Calculated properties

Crystal & Symmetry & Case & Method & Remark & Thermopower at 600 K for a doping level of 1e+18 cm⁻³ [uV/K] & Thermopower at 600 K for a doping level of 1e+19 cm⁻³ [uV/K] & Thermopower at 600 K for a doping level of 1e+20 cm⁻³ [uV/K] & Thermopower at 600 K for a doping level of 1e+21 cm⁻³ [uV/K] \\
\hline
Cr1 K3 Mn1 O8 & #160 & electron transport & HSE06 + spin-orbit coupling & The electrons are so heavy that they may hop rather than move in bands, which the calculation assumes & -854 & -656 & -457 & -256 \\